Calculated properties

scalar-relativistic ωB97M-V gives an isolated pair of neutral P and Ga atoms (lowest electronic state found, relative to the separate atoms) (remark: not checked against measurements) an interatomic potential energy U(r) at r = 1.1 Å of 42.99 eV, an interatomic potential energy U(r) at r = 1.2 Å of 27.86 eV, an interatomic potential energy U(r) at r = 1.3 Å of 17.67 eV, an interatomic potential energy U(r) at r = 1.4 Å of 10.73 eV, an interatomic potential energy U(r) at r = 1.5 Å of 6.066 eV and an interatomic potential energy U(r) at r = 1.6 Å of 2.998 eV. scalar-relativistic ωB97M-V gives a neutral He atom interacting with a neutral Ga atom in vacuum (lowest-lying state found, measured from the free-atom dissociation limit) (remark: not checked against measurements) an interatomic potential energy U(r) at r = 0.7 Å of 52.63 eV, an interatomic potential energy U(r) at r = 0.8 Å of 32.59 eV, an interatomic potential energy U(r) at r = 0.9 Å of 20.49 eV, an interatomic potential energy U(r) at r = 1 Å of 13.15 eV, an interatomic potential energy U(r) at r = 1.1 Å of 8.645 eV and an interatomic potential energy U(r) at r = 1.2 Å of 5.834 eV.